Computed values

We ran PBEsol on Sb substituting for Si (next to 3 Co, 5 Sc and 1 Si) in Sc3Co2Si3 (Cmcm) (1 in 18) and found that its ΔE_sub is 1.0 eV.

When Br_Se in pyrite-type MgSe2 (sublattice concentration 1/16) is calculated with LDA (remark: doubtful: it includes the strain energy of another functional's geometry), the ΔE_sub is -0.4 eV.

When the (001) face of Ti3CuAl2 (No. 10) (thickness t = 6.8 Å) is calculated with MACE-MPA-0 (machine-learned potential), the specific surface energy is 1.6 J m-2.

When a neutral Y vacancy in YCuSi (P4/nmm) (24-atom cell) is calculated with HSE06, the electronic density of states near the Fermi level (within about 0.4 eV) is 0.285 states/eV per atom.

When Tl2LiAgIBrCl2 (No. 25) is calculated with vdW-DF-cx, the average volume per atom is 29 A^3/atom.

We ran r²SCAN on Pb_Y in YAlO3 perovskite (sublattice concentration 1/8) and found that its net spin magnetisation per cell is 1 Bohr magnetons and its largest single-site spin moment (m_max) is 0.201 Bohr magnetons.

When SrRuSi2 (P21/m) is calculated with mBEEF, the electronic density of states near the Fermi level (within about 0.2 eV) is 0.403 states/eV per atom.

We ran r2SCAN-L on TaIr (Pmma) and found that its electronic density of states near the Fermi level (within about 0.4 eV) is 0.762 states/eV per atom.

We ran r2SCAN+SOC on Ni2Cu7 (No. 162) and found that its computed bandgap is 0.0 eV.

We ran PBEsol on a (010) thin film of YbF3 (around 10 angstroms thick, outermost fluorine swapped out for hydrogen) (remark: 4f levels left out) and found that its CBM depth below vacuum is 3.8 eV.

When Sn substituting for Sb (next to 2 Ga and 2 In) in InGa4P2Sb3 (Cm) (1 in 9) is calculated with PBEsol, the ΔE_sub is 0.4 eV.

We ran r2SCAN+rVV10 on Ni substituting for Pd in HfPdCu (P4/nmm) (1 in 8) and found that its electronic density of states near the Fermi level (within about 0.4 eV) is 0.313 states/eV per atom.

We ran HSE06 on Ag2AlAsS4 (P1) and found that its computed max. energy gap near EF is 1.921 eV and its computed ε(lowest unoccupied) − ε(highest occupied) is 1.921 eV.

When a two-dimensional crystal of ordered ScOCl0.5Br0.5 (No. 25) (3-layer slab) is calculated with HSE06+D3 (remark: doubtful), the CBM depth below vacuum is 3.5 eV.

When Pt2PdTeSe5 (Cm) is calculated with rVV10, the average volume per atom is 22 A^3/atom.

We ran MACE-MPA-0 (machine-learned potential) on CoNi2Ga6 (No. 164) and found that its formation energy per atom is -0.3 eV per atom.